Calculations on a complex of Si on the Hf site and Al on the Zr site (Si_Hf–Al_Zr) in Hf1 O4 Zr1 (#7) (polar orthorhombic phase, Hf and Zr in alternate (001) planes, charge 0, spin 1/2, about C1 symmetry, nucleus: Hf with 7 O at 2.09 to 2.25 Å, 3.66 Å from the atom with the most spin) with r2SCAN on HSE06 geometries (remark: a lower, rearranged state exists; the isotropic part lacks core polarization) yield an isotropic ¹⁷⁷Hf hyperfine coupling a of -8.89 MHz and an axial ¹⁷⁷Hf hyperfine coupling b (A∥ = a + 2b) of 0.21 MHz. Calculations on a complex of Si on the Hf site and Si on the Hf site (Si_Hf–Si_Hf) in baddeleyite-type HfO₂ (charge +1, spin 1/2, about C1 symmetry, nucleus: Hf with 7 O at 2.01 to 2.27 Å, 2.27 Å from the atom with the most spin) with PBEsol on HSE06 geometries (remark: the isotropic part lacks core polarization) yield an isotropic ¹⁷⁷Hf hyperfine coupling a of -14.9 MHz and an axial ¹⁷⁷Hf hyperfine coupling b (A∥ = a + 2b) of -0.74 MHz.